Computed values

With DFT-r2SCAN, we obtain for Ag3In4 [P6/mmm, no. 191] an atomic volume of 21.7 Å³/atom.
With DFT-r2SCAN, we obtain for ZrV2Mn3 [P4/mmm] an average Bader charge of Zr of 0.87 e, an average Bader charge of V of 0.50 e and an average Bader charge of Mn of -0.62 e.
With DFT-r2SCAN, we obtain for ScZr2Pd3 [P4/mmm, no. 123] a ΔHf of -0.69 eV/atom.
Calculations on SrGeAs2 [I-42d, no. 122] with r2SCAN+rVV10 shifted to the HSE06 gap yield a static index of refraction (electronic only) of 3.28, an ε∞ of 10.8, an index of refraction at 589 nm of 4.19, an optical birefringence (λ → ∞) of 0.303, a birefringence at 589 nm of 0.388 and an optical absorption edge at 1 μm⁻¹ (direct transitions only) of 1.45 eV.
With r2SCAN+rVV10, we obtain for LaTe2O5Br [I4/mmm] a ΔHf of -1.93 eV/atom.
With r2SCAN+U, we obtain for MnRhSnO6 [P42nm, no. 102] an average Bader charge of Mn of 2.05 e, an average Bader charge of Rh of 1.72 e, an average Bader charge of Sn of 2.62 e and an average Bader charge of O of -1.07 e.
With DFT-r2SCAN, we obtain for La6GaSn [P4/mmm, no. 123] a second-order elastic constant C11 of 64.1 GPa, a second-order elastic constant C12 of 31.2 GPa, a second-order elastic constant C13 of 29.8 GPa, a second-order elastic constant C33 of 65.5 GPa, a second-order elastic constant C44 of 28.3 GPa and a second-order elastic constant C66 of 28.1 GPa.
With DFT-r2SCAN, we obtain for Zr3NiIr2GaAl2 [Amm2, no. 38] a CIE L* of 79, a CIELAB red-green coordinate a* of -4, a b* value of 2 and a CIELAB chroma C* of 4.
With DFT-r2SCAN, we obtain for La2Rh2Ga3 [C2/m, no. 12] a ΔHf of -0.81 eV/atom.
Calculations on Ir6Sn5B2 [P-62m] with DFT-r2SCAN yield a reflectance at a wavelength of 450 nm of 44 %, a reflectance at a wavelength of 550 nm of 46 %, a reflectance at a wavelength of 633 nm of 47 % and a reflectance at a wavelength of 650 nm of 48 %.
Calculations on SrScPd [P4/nmm, no. 129] with DFT-r2SCAN yield a maximum ρλ over the transport axes of 43.5 ×10⁻¹⁶ Ω m².
Calculations on Mg4RhZn3 [P4/mmm, no. 123] with DFT-r2SCAN yield a Re εr at 633 nm wavelength of -21 and a dielectric loss factor ε″ at 633 nm wavelength of 15.